Simulation summary

orthorhombic perovskite lanthanum indate, sodium-on-indium substitution (Na_In), on 1 of 8 sublattice sites / r2SCAN+rVV10 / net spin moment of the cell: 1.997 μB / largest spin moment on one atom: 0.196 μB
FrLiWO4 (I-4), neutral Li-on-W antisite, 28-atom cell / DFT-PBEsol / net spin moment of the cell: 5 μB / largest spin moment on one atom: 0.998 μB
Rb4CdP2 (R-3m) / DFT-r2SCAN / volume: 40.6 Å³/atom
AlGa₆N₇ (Cm), neutral nitrogen-site vacancy (V_N) (site 1 of 7), 28 atoms per supercell / r2SCAN+D3(BJ)-ATM / calculated widest gap near the Fermi level: 2.305 eV / calculated gap between filled and empty levels: 0.000 eV